Crystal; Case; Method; Remark; Forward barrier from the adsorbed state [eV]; Barrier height measured from the separated reactants [eV]; Back-reaction barrier from the surface-bound products [eV]; Overall E_a (max. rise from any state to a later state, incl. desorption) [eV]
α-cristobalite SiO2(101) slab with 4.9 single Si–OH groups per square nanometer of surface; "reaction O-AlMeCl* + H → O-AlCl* + CH4 (ligand's removal by a hydrogen atom; following O-H* + AlMe2Cl → O-AlMeCl* + CH4; the grafted Al is bonded to one O and one OH of the surface), slab area 1.63 nm² per cell"; RPBE//r2SCAN+rVV10; not checked against measurements; 0.80; 0.87; 1.94; 0.87